{"formula": "YMgAl", "sg": "Imma", "case": "in the CaMgAl lattice", "xc": "r2SCAN meta-GGA", "theoretical energy gap [eV]": 0.00}
{"formula": "SrMgAgBi", "sg": "F-43m", "xc": "SCAN", "theoretical energy gap [eV]": 0.00}
{"formula": "Sn4AsBr5", "sg": "C2/m", "xc": "HSE06 hybrid DFT", "theoretical energy gap [eV]": 0.89}
{"formula": "Nb2Ru2CN", "sg": "Imm2", "xc": "HSE12s+SOC", "theoretical energy gap [eV]": 0.00}
{"formula": "Fr2Rb2Cu3AgTe4", "sg": "Cm", "xc": "HSEsol", "theoretical energy gap [eV]": 1.20}
{"formula": "Sr2FeO2F2", "sg": "I4/mmm", "xc": "HSE06 hybrid DFT", "remark": "doubtful", "theoretical energy gap [eV]": 1.95}
{"formula": "stannite Cu2HgSiTe4", "sg": "I-42m", "xc": "r2SCAN meta-GGA", "theoretical energy gap [eV]": 0.29}
{"formula": "CdO (cadmium(II) oxide)", "sg": "Fm-3m", "case": "biaxially strained by -2.25% in the (110) plane", "xc": "HSE06 hybrid DFT", "theoretical energy gap [eV]": 0.86, "expt.": "unstrained CdO (Fm-3m): optical gap 2.3 eV (direct)"}
{"formula": "In3Al3Sb2As4", "sg": "P3m1", "case": "biaxially strained by -2% in the (11-20) plane", "xc": "DSH", "theoretical energy gap [eV]": 1.04}
{"formula": "LuSc3S4F4", "sg": "I4mm", "xc": "HSE06 hybrid DFT", "theoretical energy gap [eV]": 1.74}
{"formula": "Li4AgBr5", "sg": "R3m", "xc": "DFT (PBEsol)", "theoretical energy gap [eV]": 2.37}
{"formula": "Pb2SnSSe2", "sg": "P-3m1", "case": "biaxially strained by -2% in the (10-10) plane", "xc": "optB86b-vdW", "theoretical energy gap [eV]": 0.00}